Simulation summary

InB7N8 (Amm2), at 2 GPa by GFN1-xTB (tight binding) -> volume per atom 9.9 A^3/atom
Au5Cu3Sn8 (C2/m) by r2SCAN meta-GGA -> DOS within ~0.4 eV of EF 0.333 states/eV per atom